When the etch step (*Ge)(*Si)(*SiCl)GeCl + Cl(g) → (*Si)(*SiCl)GeCl2 + *Ge• (Cl• breaking the Ge-Ge back bond) on Si0.5Ge0.5(100)-(2×1) with its dimer atoms each bearing one Cl (at a site where one Ge atom starts bonded to Cl at 2.16, Si at 2.41, Si at 2.47, Ge at 2.44 Å, 1.22 nm² cell) is calculated with r2SCAN+rVV10 (remark: this method missed its lab check on barriers; its electronic state is in doubt; one random arrangement of the alloy; other bonds change too; semilocal DFT tends to lower or remove radicals' barriers; the saddle may be that of another motion; without the halogen atom's spin-orbit coupling), the E_TS − E_separated reactants is -0.29 eV.
When the band of the W-F stretch of F bonded to Ru and W (2 modes per cell) at the reacting site after the step WF4* → WF3* + F* (earlier: WF6 dissociates at its bond to F, then the fragment gives F to the face) on bare (0001)-oriented Ru (A_cell = 1.0 nm²) is calculated with PBEsol (remark: not checked against measurements; the product may have lower forms), the infrared band strength per cell for out-of-plane polarisation is 1.6 km/mol.